{"formula": "ScCrW4", "sg": "Cm", "case": "at 3 GPa", "xc": "r2SCAN+rVV10", "density of states N(E) averaged over approximately E_F ± 0.2 eV [states/eV per atom]": 0.667}
{"formula": "ordered Cd0.5Hg0.5Se", "sg": "No. 160", "xc": "HSE06", "computed E_gap [eV]": 0.5}
{"formula": "Ti4MnAu3", "sg": "No. 123", "xc": "r²SCAN", "density of states N(E) averaged over approximately E_F ± 0.2 eV [states/eV per atom]": 0.652, "spin polarization ratio near the Fermi energy [%]": 12.14, "largest local spin magnetic moment μ_spin [μB]": 0.760}
{"formula": "NbPd4Au3", "sg": "No. 139", "xc": "r²SCAN", "theoretical density [g/cm3]": 14.24, "⟨d_NN⟩ [Å]": 2.783, "cell length a [Å]": 4.043, "unit-cell edge length c [Å]": 15.83, "average nearest-neighbor distance at the 12-coordinate Nb site [Å]": 2.793}
{"formula": "ScWMo4", "sg": "C2/m", "case": "+2% uniaxial strain along [001]", "xc": "GGA-PBEsol", "V/N [Å3/atom]": 16}
{"formula": "Rh3Zn", "sg": "No. 44", "case": "+0.75% biaxial strain parallel to (100)", "xc": "GGA-PBEsol", "density of states N(E) averaged over approximately E_F ± 0.2 eV [states/eV per atom]": 0.711, "mean carrier speed at the Fermi energy [10⁵ m/s]": 4.090, "E(ε) − E(0) [meV/atom]": 2.022, "mean in-plane stress σ_∥ (positive = tensile) [GPa]": 3.438}
{"formula": "BeHg3S4", "sg": "No. 160", "xc": "GGA-PBEsol", "V/N [Å3/atom]": 22}
{"formula": "Sc4PtCo2Ga", "sg": "R-3m", "xc": "r²SCAN", "bulk elastic modulus [GPa]": 108}
{"formula": "ZrSn2S6", "sg": "No. 162", "xc": "WC", "electron band mass [m₀]": 0.49}
{"formula": "Co2PdNi3", "sg": "No. 10", "xc": "OFR2", "density of states N(E) averaged over approximately E_F ± 0.2 eV [states/eV per atom]": 1.020, "spin polarization ratio near the Fermi energy [%]": -70.28, "largest local spin magnetic moment μ_spin [μB]": 1.828}
{"formula": "NiPd2Co", "sg": "No. 139", "xc": "GGA-PBEsol", "remark": "without LO-TO splitting", "highest-frequency Γ mode without LO–TO splitting [1/cm]": 245}
{"formula": "Zr4NiPtGe2Si2", "sg": "No. 8", "xc": "r²SCAN", "formation energy per atom [eV atom⁻¹]": -1.0}
{"formula": "Ti6PdSn", "sg": "No. 143", "xc": "optB86b-vdW", "remark": "doubtful: it includes the strain energy of another functional's geometry", "formation energy per atom [eV atom⁻¹]": -0.4}
{"formula": "LuMn2Ge2", "sg": "I4/mmm", "xc": "GGA-PBEsol", "net magnetization [μB per atom]": 0.8}
{"formula": "ordered Al0.5Ga0.5N", "sg": "No. 156", "case": "ordered, space group P3m1, 50% unlike pairs", "xc": "LDA", "computed E_gap [eV]": 3.0}
{"formula": "HgZr2Mo", "sg": "No. 123", "xc": "r²SCAN", "V/N [Å3/atom]": 20}